{"formula": "overlayer of CHC on Al-terminated Ni2Al3(10-11)", "case": "slab cell with a surface area of 1.21 nm²", "xc": "r2SCAN+rVV10//rev-vdW-DF2", "remark": "not checked against measurements; the surface itself rearranges; at best metastable in rev-vdW-DF2", "integral formation energy per adsorbate at 9.1 nm⁻², CH4(g)/H2(g) references [eV]": 3.92, "integral formation energy per adsorbate at 10.8 nm⁻², CH4(g)/H2(g) references [eV]": 4.21}
{"formula": "layer of N atoms on the Al/Cu-terminated (001) facet of η2-CuAl (lattice axes ordered b < c < a)", "case": "slab cell with a surface area of 1.23 nm²", "xc": "optB88-vdW//rev-vdW-DF2", "remark": "not checked against measurements; the surface itself rearranges; lies above a mixture of thinner and denser layers in rev-vdW-DF2", "average formation energy per adsorbate at a coverage of 2.4 nm⁻², relative to gas-phase N2 [eV]": -0.72, "average formation energy per adsorbate at a coverage of 4.1 nm⁻², relative to gas-phase N2 [eV]": -0.81, "average formation energy per adsorbate at a coverage of 6.5 nm⁻², relative to gas-phase N2 [eV]": -0.91}
{"formula": "O/NiAl(100) adlayer system with atomic O on the Al termination", "case": "slab cell with a surface area of 1.0 nm²", "xc": "rev-vdW-DF2", "remark": "not checked against measurements; the surface itself rearranges; lies above a mixture of thinner and denser layers in rev-vdW-DF2", "average formation energy per adsorbate at a coverage of 6.0 nm⁻², relative to gas-phase O2 [eV]": -4.43}
{"formula": "an adlayer of acac on Al/Ru-terminated RuAl(110)", "case": "1.01 nm² cell, acac: acetylacetonate", "xc": "rev-vdW-DF2", "remark": "not checked against measurements; the surface itself rearranges", "mean formation energy per adsorbate at 4.9 per nm², referenced to CH4(g), H2O(g) and H2(g) [eV]": 4.83}
{"formula": "an adlayer of atomic Si on Rh(100)", "case": "1.16 nm² cell", "xc": "rev-vdW-DF2", "integral formation energy per adsorbate at 0.9 nm⁻², SiH4(g)/H2(g) references [eV]": -2.27, "integral formation energy per adsorbate at 2.6 nm⁻², SiH4(g)/H2(g) references [eV]": -2.26, "integral formation energy per adsorbate at 5.2 nm⁻², SiH4(g)/H2(g) references [eV]": -2.19, "integral formation energy per adsorbate at 7.7 nm⁻², SiH4(g)/H2(g) references [eV]": -1.98, "integral formation energy per adsorbate at 13.8 nm⁻², SiH4(g)/H2(g) references [eV]": -1.35, "integral formation energy per adsorbate at 17.2 nm⁻², SiH4(g)/H2(g) references [eV]": -1.14}
{"formula": "atomic F adlayer on the Al/Cu-terminated θ-CuAl2(101) surface", "case": "slab cell with a surface area of 1.41 nm²", "xc": "RPBE//rev-vdW-DF2", "remark": "not checked against measurements; the surface itself rearranges", "average formation energy per adsorbate at a coverage of 6.4 nm⁻², relative to gas-phase F2 [eV]": -3.96}
{"formula": "an adlayer of SiF on Si/Ti-terminated Ti5Si3(0001)", "case": "1.44 nm² cell", "xc": "optB88-vdW//rev-vdW-DF2", "remark": "not checked against measurements; a forced packing, past saturation; the program warned about an electronic state", "mean formation energy per adsorbate at 15.3 per nm², referenced to HF(g), SiH4(g) and H2(g) [eV]": -1.08}
{"formula": "atomic B adlayer on Ir(100)", "case": "slab cell with a surface area of 1.19 nm²", "xc": "r2SCAN+rVV10//rev-vdW-DF2", "remark": "the surface itself rearranges; lies above a mixture of thinner and denser layers in rev-vdW-DF2", "integral formation energy per adsorbate at 13.4 nm⁻², BH3(g)/H2(g) references [eV]": -1.94}
{"formula": "an adlayer of atomic Ni on Ni/Si-terminated NiSi(010) (axes b < a < c)", "case": "1.16 nm² cell", "xc": "rev-vdW-DF2", "remark": "not checked against measurements; the surface itself rearranges; at best metastable in rev-vdW-DF2; lies above a mixture of thinner and denser layers in rev-vdW-DF2", "mean formation energy per adsorbate under Ni-rich conditions (μ_Ni of the bulk solid) at 10.4 nm⁻² [eV]": -0.14}